Calculated properties

- CaK₂Te₂ (space group Ibam): CAM-B3LYP calculated smallest direct gap 5.783 eV
- rhombohedral dibismuth tritelluride (space group R3̄m): HSE06+D3(BJ) calculated smallest direct gap 0.841 eV; vs experimental value: smallest direct gap = 0.18 eV
- Li₂SrS₂ (space group P3̄m1): HSE06 calculated smallest direct gap 4.855 eV
- TaAg₃Se₄ (space group P4̄3m): SCAN calculated smallest direct gap 2.273 eV
- Sn₂ZnBeP₂As₂ (space group P1): HSE06 calculated smallest direct gap 1.539 eV
- Cd₃GeI₈ (space group R3̄m), +1% biaxial strain in the (0001) plane: HSE06 calculated smallest direct gap 3.147 eV
- GeSi₂ (space group P2/m): HSEsol calculated smallest direct gap 1.107 eV
- Hg₂Mg₂Se₃Te (space group P3m1), +2% biaxial strain in the (0001) plane: HSEsol calculated smallest direct gap 0.774 eV, energy relative to the unstrained cell 5.972 meV/atom, mean in-plane stress, positive in tension 1.640 GPa